DFT results

the gas-phase reaction Pt(CH2CHCH2)2 → Pt(CH2CHCH2) + CH2CHCH2 was studied in a collision-limit estimate on ωB97M-V//PBE0-D3(BJ) with Lindemann falloff (remark: not checked against measurements), where its upper-limit log10 k (k in s⁻¹) at 300 °C with 100 Pa of N2 as bath gas equals -14.9.

Within r2SCAN on HSE06 geometries, a Zn_Si center in 4H-SiC (4H polytype, charge 0, spin 1, on the hexagonal site of Si, about Cs symmetry, nucleus: C with 3 Si at 1.84 to 1.87 Å and 1 Zn at 2.08 Å, 3.36 Å from the atom with the most spin, mean of 2 alike) (remark: in a test radical the isotropic part was over 25% off the all-electron value) is found to have an isotropic ¹³C hyperfine coupling constant of 27.6 MHz and a dipolar part of the ¹³C hyperfine interaction, (A∥ − A_iso)/2 of 16.0 MHz.